{"formula": "isolated neutral B–Nb diatomic system", "case": "lowest electronic state found, relative to the separate atoms", "xc": "scalar-relativistic r2SCAN", "remark": "not checked against measurements", "interatomic potential at 1.5 Å [eV]": -0.299, "interatomic potential at 1.6 Å [eV]": -1.589}
{"formula": "isolated neutral Sc–La diatomic system", "case": "lowest electronic state found, relative to the separate atoms", "xc": "scalar-relativistic r2SCAN", "remark": "not checked against measurements; r2SCAN's free La atom has a configuration that isn't the lowest in CCSD(T)", "interatomic potential at 1 Å [eV]": 168.6, "interatomic potential at 1.1 Å [eV]": 109.9, "interatomic potential at 1.2 Å [eV]": 73.07, "interatomic potential at 1.3 Å [eV]": 48.86, "interatomic potential at 1.4 Å [eV]": 32.35, "interatomic potential at 1.5 Å [eV]": 21.23}
{"formula": "an isolated pair of neutral Pd and Cd atoms", "case": "lowest electronic state found, relative to the separate atoms", "xc": "scalar-relativistic LDA", "remark": "not checked against measurements", "interatomic potential at 1.4 Å [eV]": 41.80, "interatomic potential at 1.5 Å [eV]": 26.28, "interatomic potential at 1.6 Å [eV]": 16.04, "interatomic potential at 1.8 Å [eV]": 5.017, "interatomic potential at 2 Å [eV]": 0.510, "interatomic potential at 2.2 Å [eV]": -1.141}
{"formula": "isolated neutral Fe–Te diatomic system", "case": "lowest electronic state found, relative to the separate atoms", "xc": "scalar-relativistic r2SCAN", "remark": "not checked against measurements", "interatomic potential at 1.3 Å [eV]": 42.07, "interatomic potential at 1.4 Å [eV]": 26.87, "interatomic potential at 1.5 Å [eV]": 16.50, "interatomic potential at 1.6 Å [eV]": 9.411, "interatomic potential at 1.8 Å [eV]": 1.590, "interatomic potential at 2 Å [eV]": -1.641}
{"formula": "isolated neutral Cl–Bi diatomic system", "case": "lowest electronic state found, relative to the separate atoms", "xc": "scalar-relativistic r2SCAN", "remark": "not checked against measurements; lacks spin-orbit coupling, which matters here", "interatomic potential at 1 Å [eV]": 177.3, "interatomic potential at 1.1 Å [eV]": 118.8, "interatomic potential at 1.2 Å [eV]": 80.22, "interatomic potential at 1.3 Å [eV]": 53.82, "interatomic potential at 1.4 Å [eV]": 35.49, "interatomic potential at 1.5 Å [eV]": 22.73}
{"formula": "isolated neutral Y–Ir diatomic system", "case": "lowest electronic state found, relative to the separate atoms", "xc": "scalar-relativistic r2SCAN", "remark": "not checked against measurements; lacks spin-orbit coupling, which matters here", "interatomic potential at 1.8 Å [eV]": -2.653, "interatomic potential at 2 Å [eV]": -5.260}
{"formula": "isolated neutral C–Si diatomic system", "case": "lowest electronic state found, relative to the separate atoms", "xc": "scalar-relativistic CCSD(T)", "remark": "not checked against measurements", "interatomic potential at 0.3 Å [eV]": 919.4, "interatomic potential at 0.35 Å [eV]": 640.4, "interatomic potential at 0.4 Å [eV]": 454.4, "interatomic potential at 0.45 Å [eV]": 328.7, "interatomic potential at 0.5 Å [eV]": 242.4, "interatomic potential at 0.6 Å [eV]": 139.8}
{"formula": "isolated neutral Se–Rh diatomic system", "case": "lowest electronic state found, relative to the separate atoms", "xc": "scalar-relativistic CCSD(T)", "remark": "not checked against measurements", "interatomic potential at 1 Å [eV]": 172.1, "interatomic potential at 1.1 Å [eV]": 105.1, "interatomic potential at 1.2 Å [eV]": 63.99, "interatomic potential at 1.3 Å [eV]": 38.61, "interatomic potential at 1.4 Å [eV]": 22.57, "interatomic potential at 1.5 Å [eV]": 12.43}
{"formula": "isolated neutral He–Sc diatomic system", "case": "lowest electronic state found, relative to the separate atoms", "xc": "scalar-relativistic MP2", "remark": "not checked against measurements", "interatomic potential at 3.25 Å [eV]": 0.073, "interatomic potential at 3.5 Å [eV]": 0.041}
{"formula": "isolated neutral W–Tl diatomic system", "case": "lowest electronic state found, relative to the separate atoms", "xc": "scalar-relativistic MP2", "remark": "not checked against measurements; lacks spin-orbit coupling, which matters here; less sure, as one determinant describes the pair poorly", "interatomic potential at 1.4 Å [eV]": 61.49, "interatomic potential at 1.5 Å [eV]": 40.86, "interatomic potential at 2 Å [eV]": 4.145}
{"formula": "isolated neutral Cs–Ta diatomic system", "case": "lowest electronic state found, relative to the separate atoms", "xc": "scalar-relativistic LDA", "remark": "not checked against measurements", "interatomic potential at 0.4 Å [eV]": 8506.9, "interatomic potential at 0.45 Å [eV]": 5875.8, "interatomic potential at 0.5 Å [eV]": 4197.7, "interatomic potential at 0.6 Å [eV]": 2298.9, "interatomic potential at 0.7 Å [eV]": 1316.5, "interatomic potential at 0.8 Å [eV]": 780.7}
{"formula": "isolated neutral N–In diatomic system", "case": "lowest electronic state found, relative to the separate atoms", "xc": "scalar-relativistic MP2", "remark": "not checked against measurements", "interatomic potential at 1 Å [eV]": 51.87, "interatomic potential at 1.1 Å [eV]": 31.99, "interatomic potential at 1.2 Å [eV]": 19.24, "interatomic potential at 1.3 Å [eV]": 11.04, "interatomic potential at 1.4 Å [eV]": 5.869, "interatomic potential at 1.5 Å [eV]": 2.769}